Computed values

crystal & space group & system & theory & remark & result \\
\hline
the Al adatom on Al/Cu-terminated C2/m CuAl(001) & - & ideal cut, lowest-energy termination, cell with β = 125° & RPBE & the same calculation in r2SCAN missed its lab check on pure metals' adatoms & hopping barrier along [0$\bar{1}$0] 0.42 eV; activation energy for diffusion along [0$\bar{1}$0] (formation + migration), stoichiometric crystal at 300 °C 0.71 eV; migration energy perpendicular to [0$\bar{1}$0] 0.89 eV; activation energy Q for diffusion transverse to [0$\bar{1}$0], formation plus migration, at exact stoichiometry and 300 °C 1.18 eV \\
α-quartz GeO2 & P3121 & F migration by the interstitial mechanism, path: the lowest for long-range travel along one line, charge -1 & HSE06 & not checked against measurements & migration energy barrier 0.37 eV \\
HfO$_2$ & No. 29 & diffusion of interstitial Br, path: the lowest for long-range travel along one line, charge +1 & HSE06 & not checked against measurements & migration energy barrier 1.21 eV \\
Nb$_2$N & No. 162 & diffusion of interstitial Ag & optB86b-vdW on r2SCAN geometries & not checked against measurements & barrier to migration parallel to the (001) plane 1.20 eV; activation energy for migration in three dimensions 2.92 eV; solution energy at the highest saddle point, relative to bulk Ag 7.78 eV \\
Os$_2$Al$_3$ & No. 139 & Os–vacancy pair on the Al sublattice & RPBE & the same calculation in r2SCAN missed its lab check on diffusion in compounds; its lowest form is Os vacancy plus 2 × Os on Al's site; uses lower magnetic states in which it wasn't relaxed & basal-plane migration energy 1.55 eV; basal-plane diffusion activation energy Q, E$_f$ + E$_m$, stoichiometric composition at 300 °C 4.24 eV; saddle-point energy relative to the unreconstructed defect, in the basal plane 0.88 eV \\
4H-SiC & P63mc & S migration by the interstitial mechanism, path: the lowest for long-range travel within one plane, charge 0 & r²SCAN & not checked against measurements & migration energy barrier 1.34 eV \\
the Rh vacancy on Rh/Si-terminated MnP-type RhSi(101) & - & top atoms shifted to the lowest form found in the cut's own cell & GGA-PBEsol & the same calculation in r2SCAN missed its lab check on pure metals' adatoms; a lower path may exist & hopping barrier along [010] 1.91 eV; activation energy for diffusion along [010] (formation + migration), stoichiometric crystal at 300 °C 3.16 eV; migration energy perpendicular to [010] 2.90 eV; activation energy Q for diffusion transverse to [010], formation plus migration, at exact stoichiometry and 300 °C 4.15 eV \\
diamond-cubic Ge & Fd-3m & Hf migration by the interstitial mechanism, path: the lowest for long-range travel, charge +2 & GGA-PBEsol & - & migration energy barrier 1.52 eV \\
the Al vacancy on Al/Hf-terminated CrB-type HfAl(001) & - & ideal cut & r²SCAN & this method missed its lab check on pure metals' adatoms; this ideal face wouldn't be stable in equilibrium & hopping barrier along [100] 0.81 eV; activation energy for diffusion along [100] (formation + migration), stoichiometric crystal at 300 °C 1.69 eV \\
the Cu vacancy on Al-terminated θ-CuAl2(001) & - & ideal cut, lowest-energy termination & r²SCAN & this method missed its lab check on pure metals' adatoms; its lowest form is Al vacancy plus Al on Cu's site & migration energy barrier 0.74 eV; ΔE$_f$ + ΔE$_m$ for diffusive transport, stoichiometric crystal at 300 °C 1.60 eV; saddle-point energy relative to the unreconstructed defect 0.67 eV \\
W$_2$C & No. 162 & Ru diffusion via vacancies, substitutional on the W site, paired with V_W & HSE06 on r2SCAN geometries & not checked against measurements; a hybrid on so coarse a k-mesh is unreliable in a metal; activation energies built on it missed their lab check & activation energy for migration in the [001] direction 3.18 eV \\
Al_ads on Al-terminated D0_22-Al$_3$V(001) & - & unreconstructed, termination with the lowest surface energy & GGA-PBEsol & the same calculation in r2SCAN missed its lab check on pure metals' adatoms; this ideal face wouldn't be stable in equilibrium & migration energy barrier 0.79 eV \\
diffusion of the O self-interstitial along the Σ5 (210)[001] symmetric tilt grain boundary in rock-salt MgO & - & with charge -2 & DD-PBE0 & not checked against measurements; no finite-size charge correction & migration barrier E$_m$, [001] direction 0.16 eV; migration barrier E$_m$, [1$\bar{2}$0] direction 1.84 eV; migration barrier along the easiest direction, referenced to bulk -0.18 eV \\
diffusion of the interstitial N in bulk CsCl-type IrAl & - & - & r²SCAN & not checked against measurements & activation energy for migration 0.48 eV \\
Zr adatom on Zr$_2$Si(211) (CuAl$_2$-type, Si/Zr-terminated) & - & unreconstructed, termination with the lowest surface energy & RPBE & the same calculation in r2SCAN missed its lab check on pure metals' adatoms; uses lower magnetic states in which it wasn't relaxed; this ideal face wouldn't be stable in equilibrium & hopping barrier along [$\bar{1}$11] 1.31 eV; activation energy for diffusion along [$\bar{1}$11] (formation + migration), stoichiometric crystal at 300 °C 2.27 eV \\
ZrN & No. 225 & diffusion of interstitial Ni & optB86b-vdW on r2SCAN geometries & not checked against measurements & activation energy for migration in three dimensions 0.50 eV; solution energy at the highest saddle point, relative to bulk Ni 6.26 eV \\
TiC & No. 225 & diffusion of interstitial W & optB86b-vdW on r2SCAN geometries & not checked against measurements; a lower, disordered structure isn't counted & activation energy for migration in three dimensions 1.83 eV; solution energy at the highest saddle point, relative to bulk W 10.71 eV; energy of the true interstitial relative to the lowest-energy configuration, in which it occupies a host site 1.49 eV; interstitial migration energy E$_m$ along a path that never takes a substitutional site 1.09 eV \\
diffusion of the Al self-interstitial along the coincidence interface of RuAl(110) with Ti-terminated TiN(111) & - & coincidence-site match of 13:21 surface cells, θ = 11.3°, TiN strain 1.7%, -1.2% & GGA-PBEsol & the same calculation in r2SCAN missed its lab check; an idealized interface; the defect's lowest form includes an antisite, and might come apart; may depend on the cell's width & migration barrier E$_m$, [001] direction 1.07 eV; migration barrier E$_m$, [1$\bar{1}$0] direction 1.07 eV \\
NiSi & Pnma & Fe migration by the interstitial mechanism, axes b < a < c & r²SCAN & not checked against measurements & activation energy for migration in the [010] direction 2.35 eV; barrier to migration parallel to the (100) plane 2.59 eV; activation energy for migration in three dimensions 2.76 eV; solution energy at the highest saddle point, relative to bulk Fe 3.64 eV; energy of the true interstitial relative to the lowest-energy configuration, in which it occupies a host site 0.82 eV; interstitial migration energy E$_m$ along a path that never takes a substitutional site 1.94 eV \\
MoN & Pnma & W migration by the vacancy mechanism, on Mo's site, paired with a vacancy of Mo, axes b < c < a & HSE06 on r2SCAN geometries & not checked against measurements; the perfect host can distort, which makes this less sure; a hybrid on so coarse a k-mesh is unreliable in a metal; activation energies built on it missed their lab check & activation energy for migration in the [100] direction 2.65 eV \\
anatase TiO$_2$ & No. 141 & Si–vacancy pair moving on the Ti sublattice, path: the lowest for long-range travel along one line, charge -4 & HSE06 & not checked against measurements & migration energy barrier 2.32 eV \\
fcc Al & - & diffusion of interstitial H, path: the lowest for long-range travel & GGA-PBEsol & - & migration energy barrier 0.17 eV \\
the Si adatom on Si/Zr-terminated C49 ZrSi2(001) & - & ideal cut & GGA-PBEsol & the same calculation in r2SCAN missed its lab check on pure metals' adatoms; this ideal face wouldn't be stable in equilibrium & hopping barrier along [100] 0.36 eV; energy barrier for migration parallel to [100] from the lowest metastable minimum on the path 0.12 eV \\
diffusion of the Co self-interstitial in bulk B20 CoSi & - & - & r2SCAN+rVV10 & the same calculation in r2SCAN missed its lab check; not relaxed in its magnetic state & activation energy for migration 1.41 eV \\